At the r2SCAN meta-GGA level, amorphous Ta2N (remark: not checked against measurements; a learned potential made the glass) shows a density of 14.87 g/cm³ and a rough bulk modulus of 240 GPa.
According to HSE06 on r2SCAN geometries, an H on metal at an O vacancy holding one H (charge +1) in amorphous In-Ga-Zn oxide (In:Ga:Zn = 2:1:3) (remark: such values missed their lab check, which had only other elements; a learned potential made the glass) has a mean abs(C_Q) for ²H over 6 sites of 0.053 MHz, a smallest ²H NMR quadrupolar coupling magnitude C_Q in a set of 6 sites of 0.037 MHz, a ²H C_Q magnitude (max. of 6 sites) of 0.067 MHz and a SD (1σ) of abs(C_Q) for ²H over 6 sites of 0.012 MHz.
According to r2SCAN meta-GGA, tin at the Σ5 (310)[001] symmetric tilt grain boundary in fcc gold (solute concentration at the boundary of 1 atom/0.54 nm²) (remark: not checked against measurements) has a free-surface segregation energy, ΔE_seg^FS, relative to substitutional solute in bulk Au, for the lowest-energy site on either fracture surface (negative = segregation favored) of -1.11 eV.
At the binary-encounter-Bethe (BEB) theory on Hartree-Fock orbitals with an ωB97M-V threshold level, gaseous W(CO)5(CNMe) (name: pentacarbonyl(methyl isocyanide)tungsten) (remark: not checked against measurements; its ionization threshold is unsure; Hartree-Fock's electronic state may differ from DFT's) shows a total electron ionization cross section at 8 eV of 0.288 Å², a total electron ionization cross section at 10 eV of 1.61 Å², a total electron ionization cross section at 12 eV of 2.83 Å², a total electron ionization cross section at 15 eV of 4.38 Å², a total electron ionization cross section at 20 eV of 8.01 Å² and a total electron ionization cross section at 30 eV of 15.4 Å².
According to optB88-vdW//r2SCAN+rVV10, an inhibitor layer of pyrrole (bound by pyrrole + OH* → C4H4N* + H2O) on amorphous Al₂O₃ with 7.2 OH per 100 Å² of surface (cell footprint 1.11 nm²) (remark: r2SCAN+rVV10 missed its lab check on layers' densities and losses; one patch of a glass that a learned potential made; sensitive to the site; the slab has a lower form; this layer may not form) has a reaction energy per added molecule from 0 to 0.9 per nm² of 0.05 eV, a reaction energy per added molecule from 0.9 to 1.8 per nm² of 0.10 eV, a reaction energy per added molecule from 1.8 to 2.7 per nm² of 0.21 eV and a reaction energy per added molecule from 2.7 to 3.6 per nm² of 0.73 eV.
According to r2SCAN meta-GGA, a Zn atom (bonded to 4 O; 2.04 Å from the defect) at an O vacancy (charge +2; the missing O was bonded to 4 Zn; nearest metals Zn at 2.0 Å, Zn at 2.1 Å, Zn at 2.2 Å, Zn at 2.8 Å and Zn at 3.3 Å) in amorphous 1:1:4 indium-gallium-zinc oxide (remark: not checked against measurements; a learned potential made the glass; without the cell's charged background, about 0.2 eV higher per unit of positive charge; with the core hole its sign may differ) has an initial-state Zn 1s core-level binding energy shift relative to the Zn average in the defect-free film of -0.09 eV and a Zn 1s binding energy shift without final-state effects, relative to the same atom in the absence of the defect of 0.12 eV.
At the rev-vdW-DF2 level, the elementary step CCCHCHCHCHCHO* + O* → CCCHCHCHCHCO* + OH* on Cu(111) (remark: not checked against measurements) shows a reaction energy with each species adsorbed separately of 0.03 eV.
At the HSE06 hybrid DFT level, the point defect Li_C in cubic diamond (C) (minimum-energy configuration at every charge state) (remark: the spin is unsure) shows a lowest eigenvalue of the elastic dipole tensor in charge state 0 (positive for lattice expansion) of 14.1 eV, an intermediate principal elastic dipole component, charge 0 (sign convention: positive = expansive) of 16.9 eV and a largest principal value of the elastic dipole tensor in charge state 0 (positive for lattice expansion) of 19.1 eV.
At the r2SCAN+rVV10 level, h-BN-like Ga₀.₇₅Sc₀.₂₅N with 33.3% Al substitution on the cation sublattice, layers constrained to be planar (σ = 0, single SQS configuration, Ga₂₀Al₁₆Sc₁₂N₄₈) (remark: not checked against measurements) shows an energy referenced to the wurtzite polymorph of 209.2 meV per formula unit.
At the r2SCAN meta-GGA level, Y,Sc-codoped m-ZrO₂ (P21/c), 3.12% Y and 3.12% Sc per cation site, compensating V_O on 1.56% of O sites (σ = 0, single SQS configuration, Zr₃₀YScO₆₃) (remark: not checked against measurements) shows a smallest pseudocubic lattice constant of 5.167 Å, a middle pseudocubic lattice parameter of 5.231 Å and a longest pseudocubic lattice parameter of 5.329 Å.
At the RPBE at r2SCAN's lattice level, the Ge_Si-B_Si complex in diamond cubic Si in Fd3̄m (charge -1, C3v symmetry, local vibrational mode: the 2nd highest of 2) shows a harmonic vibrational frequency (64-site supercell, single k-point) of 543 cm⁻¹.
According to r2SCAN on r2SCAN+rVV10 geometries, a surface Al atom (bonded to 6 Ni and 4 Al, and to O of the adsorbate; 0.1 Å above the adsorbate-free surface's top heavy atom) beside intact adsorbed NO on bare NiAl(110) (coverage 1.08 per nm²) has a Q_Bader of Al (ground state) of 1.88 e and a Bader charge on core-ionised Al, counting the hole's positive charge of 0.70 e.